According to GGA-PBE, the (0 1 0) NiSi surface [#59] (9.9 Å thin film) has a surface energy of 1.60 J/m2.